First-principles data

DD-PBE0 on HSE06 geometries run on 4H-SiC, vacancy-F pair (VC–FC), 4H polytype, charge 0, spin 1/2, on the quasi-cubic site of C and the quasi-cubic site of C, about C1 symmetry, nucleus: F with 2 Si at 1.80 to 1.86 Å, part of the defect, 2.57 Å from the atom with the most spin finished: isotropic ¹⁹F hyperfine coupling a = 1257 MHz, axial ¹⁹F hyperfine coupling b (A∥ = a + 2b) = 46.7 MHz, net spin on the atom (in its Voronoi cell) = 0.099 electrons